DFT results

We ran ωB97M-V//r2SCAN+rVV10 on HNMe2 adsorbed on GaN(0001), with three F for every four top Ga atoms (coverage 0.95 per nm², intact) (remark: not checked against measurements; the slab has an unscreened polarization field; a bond of the surface opens) and found that its adsorption energy (negative if bound) is -2.38 eV.
When NO adsorbed on Mo(110) precovered with 10.7 CO per nm² (1.12 nm² cell) is calculated with optB88-vdW//rev-vdW-DF2 (remark: the same calculation in rev-vdW-DF2 missed its lab check on clean surfaces), the adsorption energy (negative if bound) is -2.39 eV and the change in adsorption energy from the clean surface (positive if weaker) is 1.42 eV.
When iodine atom on ruthenium (0001) at a MeCp precoverage of 1.9 per nm² (1.59 nm² cell) is calculated with rev-vdW-DF2 (remark: this method missed its lab check on clean surfaces), the adsorption energy (negative if bound) is -3.67 eV.
When Co(iPr-dad)2 adsorbed on Co/Si-terminated CoSi2(110) (iPr-dad: 1,4-diisopropyl-1,4-diazabutadiene) is calculated with RPBE//rev-vdW-DF2 (remark: the same calculation in rev-vdW-DF2 missed its lab check), the adsorption energy (negative if bound) is 0.46 eV and the formation energy (against Co(s), CH4(g), NH3(g) and H2(g)) is 20.08 eV.